DFT results

| formula | space group | theory | reflectance (450 nm) [%] | reflectance (550 nm) [%] | reflectance (633 nm) [%] | reflectance (650 nm) [%] |
|---|---|---|---|---|---|---|
| La3SnSb2 | Immm | r2SCAN+rVV10 | 35 | 32 | 34 | 35 |
| MgSc6S8 | Fm-3m | DFT (r2SCAN) | 12 | 2 | 32 | 39 |
| Sc₅CS₄ | I4/m | DFT (r2SCAN) | 24 | 13 | 18 | 20 |
| Pd₄Au₃Zn | I4/mmm | DFT (r2SCAN) | 54 | 60 | 63 | 64 |
| Sr3Rh2Sb3 | Cmcm | r2SCAN+rVV10 | 33 | 34 | 41 | 42 |
| SrCaSn₆ | R3̄m | DFT (r2SCAN) | 70 | 71 | 72 | 72 |
| BaPdBiSb | Cmcm | r2SCAN+rVV10 | 39 | 42 | 52 | 54 |
| La₄IrPtI₂ | P2/m | r2SCAN+rVV10 | 26 | 27 | 38 | 41 |
| YbNiIn₄ | Cmcm | DFT (r2SCAN) | 62 | 64 | 65 | 65 |
| ThRhGa | P6̄2m | DFT (r2SCAN) | 49 | 50 | 53 | 54 |
| CaRh3Ge7 | R-3c | DFT (r2SCAN) | 52 | 51 | 52 | 53 |
| CrAlB4 | Immm | DFT (r2SCAN) | 42 | 40 | 40 | 40 |